Computed values

Compound  Symmetry  Functional  Result
Sr9Ge3N2  P-3m1  r2SCAN  minimum strontium–nitrogen bond distance d_min 2.44 Å; minimum strontium–germanium bond distance d_min 3.63 Å
Cm5O4(SeO3)2Br3  C2/m  r2SCAN  minimum selenium–oxygen bond distance d_min 1.67 Å; closest curium–oxygen separation 2.29 Å; closest curium–bromine separation 3.07 Å
Sc4MgZn3  P4/mmm  r2SCAN  minimum scandium–zinc bond distance d_min 2.86 Å; minimum scandium–magnesium bond distance d_min 3.17 Å
LiTl4F5  I4/m  r2SCAN  minimum lithium–fluorine bond distance d_min 1.95 Å; minimum thallium–fluorine bond distance d_min 2.54 Å
ZrNi5Si2  Immm  r2SCAN  minimum nickel–silicon bond distance d_min 2.21 Å; minimum zirconium–silicon bond distance d_min 2.80 Å
AgSeCl4  C2/c  r2SCAN+rVV10  minimum selenium–chlorine bond distance d_min 2.28 Å; minimum silver–chlorine bond distance d_min 2.65 Å
SrNiOS  P4/nmm  r2SCAN  minimum nickel–oxygen bond distance d_min 2.09 Å; minimum nickel–sulfur bond distance d_min 2.33 Å; minimum strontium–sulfur bond distance d_min 2.88 Å
ScBr2Cl  C2/m  r2SCAN+rVV10  minimum scandium–chlorine bond distance d_min 2.49 Å; minimum scandium–bromine bond distance d_min 2.64 Å
Ba2AuSn2  C2/m  r2SCAN  minimum gold–tin bond distance d_min 2.82 Å; minimum barium–gold bond distance d_min 3.46 Å; minimum barium–tin bond distance d_min 3.49 Å
Ag2AsPS4  P1  r2SCAN+rVV10  minimum phosphorus–sulfur bond distance d_min 2.09 Å; minimum arsenic–sulfur bond distance d_min 2.21 Å; minimum silver–sulfur bond distance d_min 2.47 Å
CaNi(CO3)2  R-3  r2SCAN+U  minimum carbon–oxygen bond distance d_min 1.29 Å; minimum nickel–oxygen bond distance d_min 2.07 Å; minimum calcium–oxygen bond distance d_min 2.36 Å
In(NH3)(NH2)F2  P2_1/c  r2SCAN+rVV10  minimum nitrogen–hydrogen bond distance d_min 1.02 Å; minimum hydrogen–fluorine bond distance d_min 1.83 Å; minimum indium–fluorine bond distance d_min 2.12 Å